## O₆PdPt₂Sr (space group Cmmm), at 300 K
r2SCAN meta-GGA results
cubic anharmonicity of the forces at classical thermal amplitudes as a percentage of the harmonic term: 14
four-phonon percentage of the total scattering rate of heat-carrying phonons: 8
percent of lattice heat conduction due to interband phonon tunneling: 0.00